Zr (P63/mmc), Ru substituting for Zr at the I2 intrinsic stacking fault on (0001) | PBEsol on r²SCAN geometries (remark: not checked against measurements; a lower structure may be missing) | segregation energy at the site closest to the fault plane (negative = bound) 0.035 eV | minimum segregation energy among sites near the fault, negative if attractive -0.144 eV